Calculated properties

| crystal | symmetry | system | functional | ionization potential [eV] |
|---|---|---|---|---|
| (01-12) aluminium arsenate surface | P3_121, #152 | - | DFT-r2SCAN | 8.16 |
| (110) AlO5Ti2 surface | Cmc2_1, #36 | - | DFT-r2SCAN | 3.86 |
| (011) lead hexathiohypodiphosphate surface | P2_1/c, #14 | - | r2SCAN+rVV10 | 6.10 |
| (21-31) CrO6Y3 surface | R-3, #148 | - | DFT-r2SCAN | 4.35 |
| BaGaF5 | P212121 | (001) surface | DFT-r2SCAN | 7.89 |
| MgInF5 | C2/c | (010) surface | DFT-r2SCAN | 9.12 |
| CaFeF5 | P21/c | (10-2) surface | DFT-r2SCAN | 7.64 |
| Lu2HgO4 | C2/m | (100) surface | DFT-r2SCAN | 6.42 |